DFT results

formula & symmetry & system & functional & remark & result \\
\hline
LaAu$_{2}$GaSi & #129 & (100)-oriented surface, 10.8 Å thick film & BLYP & doubtful: it includes the strain energy of another functional's geometry & γ$_{surf}$ 0.74 J m⁻² \\
BaCaMnTe$_{3}$ & #63 & neutral antisite Ca on the Ba sublattice, simulation box of 36 atoms & HSE & not the ground state & avg. 1NN radial relaxation around the defect (+ outward, − inward) -0.099 Å; maximum host-atom displacement 0.107 Å \\